Computed values

r²SCAN+rVV10//rev-vdW-DF2 run on reaction Ta(NH3)Cp2* → Ta(NH2)Cp2* + H* on N-terminated ε-TaN(10-11) (remark: the same calculation in rev-vdW-DF2 missed its lab check) finished: activation barrier from the adsorbed reactant = 0.81 eV
r²SCAN+rVV10 run on 2-atom Nb cluster supported on α-cristobalite SiO₂(101) with a single-silanol density of 4.9 nm⁻², prior to any reaction with the substrate (remark: this method missed its lab check; rests on an intact structure that is metastable against reacting with the surface) finished: energy of the heaped or upright form less the flat-lying form = 0.21 eV
DD-PBE0 on HSE06 geometries run on rutile SnO₂ in P4₂/mnm, rhodium on the tin site, charge 0, spin 1/2, about D2h symmetry, nucleus: Sn with 6 O at 2.06 to 2.07 Å, 3.7 Å from the atom with the most spin, mean of 4 alike finished: net spin on the atom (in its Voronoi cell) = 0.000 electrons
HSE06 run on gallium interstitial close to the amorphous Al₂O₃/amorphous InGa₃Zn₂O₈ interface, 5.2 Å from interface 2 in a-Al₂O₃, bonded to 4 O for q = +3 and to 1 O for q = +1 (remark: one site in one model) finished: net spin moment (charge state +1) = 0.00 μB, length of the Ga atom's shortest bond, to O (charge state +1) = 2.030 Å, intrinsic atomic orbital (IAO) charge of the Ga atom (charge state +1) = 0.56 e
LAK on r²SCAN geometries run on amorphous indium-gallium oxide (1:5 In:Ga), O atom (bonded to 3 Ga; 2.39 Å from the defect) at an O vacancy holding one H (charge +1; as H on metal; the missing O was bonded to 4 Ga; nearest metals Ga at 1.9 Å, Ga at 2.1 Å, Ga at 2.5 Å, Ga at 2.7 Å and Ga at 3.0 Å) (remark: such values missed their lab check; a learned potential made the glass; the structure isn't a minimum in HSE06; includes a lasting rearrangement of the glass) finished: quadrupole coupling C_Q of ¹⁷O = 5.10 MHz
HISS run on cubic In₂O₃, osmium on the indium site, 6-fold O-coordinated In site, mean distance 2.19 Å, total magnetic moment 2 μB for q = +3 and 3 μB for q = +2, metastable configuration for q = +2 (remark: such values missed their lab check) finished: relaxation energy (charge +3, from the geometry of charge +2) = 1.12 eV, Huang Rhys factor (charge +3, from the geometry of charge +2) = 29, effective phonon energy (charge +3, along the +3/+2 configuration coordinate) = 35 meV, relaxation energy (charge +2, from the geometry of charge +3) = 1.28 eV, Huang Rhys factor (charge +2, from the geometry of charge +3) = 33, effective phonon energy (charge +2, along the +3/+2 configuration coordinate) = 36 meV
LDA run on monoclinic (P21/c) Hf0.5Zr0.5O2 with Ga on 6.25% of the cation sites and P on 6.25% of the cation sites, stress-free, one quasi-random Hf14Zr14Ga2P2O64 cell finished: mean static permittivity (at fixed strain) = 18.6, lowest principal static permittivity (at fixed strain) = 15.9, middle principal static permittivity (at fixed strain) = 19.2, highest principal static permittivity (at fixed strain) = 20.7
harmonic transition-state theory on RPBE//rev-vdW-DF2 run on the reaction Si2H6* → SiH3SiH2* + H* on Ni-terminated δ-Ni2Si(100) (axes b < a < c) precovered with 5.7 CO per nm², 1.05 nm² cell finished: log10 of the reaction probability per collision from the gas (300 °C, if the layer doesn't block it) = -5.2
ωB97M-V on a saddle from the learned potential OrbMol-v2 run on gas-phase ligand-exchange reaction MoO₂(C₂H₅)Br + Zn(C₂H₅)₂ → MoO₂(C₂H₅)₂ + Zn(C₂H₅)Br (remark: not checked against measurements; DFT didn't confirm this saddle) finished: transition-state electronic energy relative to the separated reactants (singlet path) = -29.8 kJ/mol
r²SCAN with half a core hole run on amorphous Ga-Zn oxide (Ga:Zn = 1:1), O atom (neighbours Ga at 1.84 Å (which has 4 O), Ga at 1.85 Å (4 O), Ga at 2.01 Å (5 O)), defect-free, quenched sample 2, 1 eV broadening, energy scale calibrated to ZnO's measured peak (remark: not checked against measurements; a learned potential made the glass) finished: peak cross-section of the O K-edge absorption (1st of 4 peaks) = 1.26 Mb, peak cross-section of the O K-edge absorption (2nd of 4 peaks) = 1.01 Mb, peak cross-section of the O K-edge absorption (3rd of 4 peaks) = 0.89 Mb, peak cross-section of the O K-edge absorption (4th of 4 peaks) = 0.43 Mb
PBEsol ΔSCF on r²SCAN+rVV10 geometries run on bare anatase TiO2(101), O atom (bonded to Mo) of intact adsorbed MoOCl4, coverage 0.86 per nm² (remark: its lab check passed, but had no case like this; partly dissociated, with a bond stretched by over 18%; at best metastable, as a reacted form is lower) finished: core-level O 1s binding energy (from the vacuum level of the adsorbate-free surface, calibrated to one measured line) = 537.12 eV, core-level O 1s binding-energy shift (relative to the substrate's own line) = 1.45 eV
rev-vdW-DF2 run on splitting of surface-bound HCO into surface-bound CH and one oxygen adatom on the silicon/titanium-terminated (131) face of C54 TiSi₂ (a-axis shortest, c-axis longest) finished: C-O distance in the transition state (breaking bond) = 1.85 Å, magnitude of the transition state's imaginary frequency (rigid slab) = 483 cm-1, net Bader charge on the adsorbate in the transition state = -2.15 e, zero-point correction to the forward barrier = -0.06 eV
HSE06-D3(BJ)//r²SCAN+rVV10 with a ωB97M-V cluster correction run on hydrogen-terminated silicon (111) with one Si-H bond per top-layer atom, etch step (*Si)Ge(OH)3 + H(g) → *Si• + GeH(OH)3(g) (H• breaking the last Ge-Si back bond, from the Ge side), 1.15 nm² slab model (remark: not checked against measurements) finished: reaction energy (from the separated reactants to the separated products) = -0.59 eV, reaction energy (from the separated reactants to the adsorbed products, before desorption) = -0.94 eV, desorption energy of the gaseous product = 0.35 eV
DD-r²SCAN run on diamond (C), complex formed by a hydrogen interstitial defect and sulfur on a lattice site, lowest-energy structure taken separately for each charge finished: lowest principal value of the elastic dipole (positive if it expands the crystal) (charge -1, Fermi level at the valence band top) = 14.3 eV, middle principal value of the elastic dipole (positive if it expands the crystal) (charge -1, Fermi level at the valence band top) = 22.5 eV, highest principal value of the elastic dipole (positive if it expands the crystal) (charge -1, Fermi level at the valence band top) = 63.7 eV
r²SCAN on HSE06 geometries run on 4H-SiC, complex formed by boron on the carbon site and aluminum on the silicon site, 4H polytype, charge -1, spin 1/2, on the hexagonal site of Si and the quasi-cubic site of C, about Cs symmetry, nucleus: Si with 3 C at 1.89 to 1.91 Å and 1 B at 1.91 Å, 1.91 Å from the atom with the most spin, mean of 2 alike finished: net spin on the atom (in its Voronoi cell) = 0.015 electrons
r²SCAN ΔSCF on r²SCAN+rVV10 geometries run on hydroxylated β-Ga2O3(010), with 5.8 terminal OH and 5.8 bridging OH per nm², Zn atom (bonded to 4 O of the surface) of the adsorbed product of the step O-H* + O-ZnEt* → (O)2Zn* + C2H6 (earlier: ZnEt2 binds at O-H and loses Et as C2H6), coverage 0.73 per nm² (remark: its lab check passed, but had no case like this; its calibration, in a metal, may not carry over; the product may have lower forms) finished: core-level Zn 2p3/2 binding energy (from the vacuum level of the adsorbate-free surface, calibrated to one measured line) = 1027.03 eV